Computed values

crystal, symmetry, method, remark, magnetization M [μB/atom]
CaTbRuH6, F-43m, HSE, 4f moments left out, 0.0
Sc4P3Se, Cmmm, r²SCAN, -, 0.0
Ga4BiSb3, P-43m, r2SCAN+rVV10, -, 0.0
double perovskite barium indium niobate, -, r²SCAN, -, 0.0
Ba2Tm2Zn8O13, Cm, HSE, 4f moments left out, 0.0
SrPbTi2O6, P4/mmm, r²SCAN, -, 0.0
RbPd2Se3, P-3m1, r²SCAN, -, 0.0
Li3Cr2VO6, C2/m, r2SCAN+U, -, 0.0
cesium fluorochromate, Cc, HSE06+D3, -, 0.0
TlCuHfS3, Cmcm, r²SCAN, -, 0.0
Ca2AsI, R-3m, HSE, -, 0.0
CoTi2Te4, C2/m, r²SCAN, -, 0.4